Calculated properties

According to SCAN+rVV10, rhombohedral In2ZnGeO6 (R-3, No. 148) (remark: doubtful) has a hole mass (harmonic mean over directions) of 2.759 m_e.
According to DFT (r2SCAN), LaPdGeO (P4/nmm) has a density of states within about 0.2 eV of the Fermi level of 0.272 states/eV per atom.
At the DFT (r2SCAN) level, orthorhombic SiGe (Pmm2, No. 25) shows a lowest optical phonon at the zone centre (negative if imaginary) of 101.8 cm⁻¹, a mean lattice thermal conductivity at 300 K of 63.60 W/(m K) and a mean lattice thermal conductivity at 300 K with a single isotope of each element of 74.22 W/(m K).
At the hybrid DFT (HSE06) level, rhombohedral InTi2N (R3m, No. 160) (at the lattice parameters of Hf2InN) (remark: without LO-TO splitting) shows a highest zone-center phonon frequency of 488 cm⁻¹.
According to DFT (r2SCAN), B5N3PAs (Imm2) (+0.75% shear strain between [001] and [100]) (remark: without LO-TO splitting) has a highest zone-center phonon frequency of 1039 cm⁻¹.
According to hybrid DFT (HSE06), LuTaO4 (Cmc21) has a bulk modulus of 116 GPa.
According to AM05, tetragonal AuPt2 (I4/mmm, No. 139) has a formation energy of 0.05 eV per atom.
According to PET-MAD-S 1.6 (machine-learned potential), monoclinic Rb2H2S (C2/c, No. 15) has a bulk modulus of 17 GPa.
According to hybrid DFT (HSE06), Ti4NiZn (P4/mmm) has a calculated band gap of 0.00 eV.
At the DFT (PBEsol) level, orthorhombic MoTi3 (Cmcm, No. 63) shows a volume of 15.9 Å³ per atom.
At the SOGGA level, monoclinic TiZrGe2Si2 (C2/m, No. 12) (remark: doubtful: it includes the strain energy of another functional's geometry) shows a formation energy of -0.48 eV per atom.
According to PET-OMat-S (machine-learned potential), cubic AlNiMnW (F-43m, No. 216) (under +1.5% shear between [001] and [110]) has a lowest optical phonon at the zone centre (negative if imaginary) of 171.2 cm⁻¹.
According to DFT (r2SCAN), tetragonal ZnRhTi (P4mm, No. 99) has a calculated band gap of 0.00 eV.
At the PET-OMat-S (machine-learned potential) level, tetragonal PtNbTa2 (P4/mmm, No. 123) shows a bulk modulus of 205 GPa.
According to PBEsol+DMFT, orthorhombic Al3RhIr2 (Cmmm, No. 65) (-2% biaxial strain parallel to (001)) has a largest lasting moment of a d shell in the paramagnet of 0.037 μB, a largest instantaneous moment of a d shell of 1.109 μB and a mass enhancement of the quasiparticles of 1.020.
At the SevenNet-0 (machine-learned potential) level, tetragonal Sn2InMgBa (I-4m2, No. 119) shows an elastic constant C44 of 6.08 GPa, a Poisson's ratio (Hill average) of 0.391, a longitudinal speed of sound in a polycrystal of 2.818 km/s, a transverse speed of sound in a polycrystal of 1.192 km/s and an elastic Debye temperature of 127.7 K.